Calculated properties

We ran r2SCAN meta-GGA on Y$_2$Ru$_5$SnB$_2$ in P4/mbm, #127 and found that its lightness in the CIE L*a*b* color space is 69, its CIELAB a* is 5, its b* (CIELAB color) is -3 and its chroma C* is 6.

We ran r2SCAN meta-GGA on Y$_2$Pt$_2$Ag in P4/mbm, #127 and found that its lightness in the CIE L*a*b* color space is 73, its CIELAB a* is 5, its b* (CIELAB color) is -1 and its chroma C* is 5.